Simulation summary

We ran r²SCAN+U on tetragonal vanadium oxide V<sub>3</sub>O<sub>4</sub> [#109] and found that its G is 62 GPa and its Young modulus is 168 GPa.

We ran r2SCAN on rhombohedral titanium niobium manganese germanide Ti<sub>4</sub>Nb<sub>2</sub>Mn<sub>6</sub>Ge [#166] and found that its G is 86 GPa and its Young modulus is 203 GPa.

When shandite (Ni<sub>3</sub>Pb<sub>2</sub>S<sub>2</sub>) is calculated with r2SCAN, the G is 27 GPa and the Young modulus is 73 GPa.

When 2H-BaMnO<sub>3</sub> [#194] is calculated with r2SCAN, the G is 29 GPa and the Young modulus is 79 GPa.

We ran r2SCAN on tetragonal lithium magnesium iron germanide LiMg<sub>7</sub>Fe<sub>8</sub>Ge<sub>8</sub> [#99] and found that its G is 43 GPa and its Young modulus is 108 GPa.

When 2H-SSeW [#186] is calculated with r²SCAN+rVV10, the G is 41 GPa and the Young modulus is 99 GPa.

When triclinic BaV<sub>4</sub>O<sub>10</sub>·4H<sub>2</sub>O [#2] is calculated with r²SCAN+U, the G is 31 GPa and the Young modulus is 80 GPa.

We ran r2SCAN on rhombohedral FNbO<sub>2</sub> [#166] and found that its G is 18 GPa and its Young modulus is 50 GPa.

We ran r2SCAN on tetragonal Al<sub>5</sub>KP<sub>4</sub>Te<sub>2</sub> [#119] and found that its G is 31.7 GPa and its Young modulus is 80.1 GPa.

When monoclinic strontium nickel oxide Sr<sub>4</sub>Ni<sub>2</sub>O<sub>7</sub> [#14] is calculated with r²SCAN+U, the G is 61 GPa and the Young modulus is 154 GPa.

When monoclinic magnesium titanium oxide Mg<sub>6</sub>Ti<sub>2</sub>O<sub>9</sub> [#12] is calculated with r²SCAN+U, the G is 117 GPa and the Young modulus is 284 GPa.

We ran r2SCAN on Ti15MnC10 [R3m] and found that its G is 120 GPa and its Young modulus is 291 GPa.

When BaBeO2 [Cmce] is calculated with r2SCAN, the G is 38 GPa and the Young modulus is 101 GPa.

When orthorhombic CoHO<sub>2</sub> [#62] is calculated with r²SCAN+rVV10, the G is 110 GPa and the Young modulus is 274 GPa.

When rhombohedral zinc vanadium oxide ZnVO<sub>2</sub> [#166] is calculated with r2SCAN, the G is 74 GPa and the Young modulus is 196 GPa.

We ran r2SCAN on orthorhombic barium cobalt nitride BaCoN [#62] and found that its G is 23 GPa and its Young modulus is 60 GPa.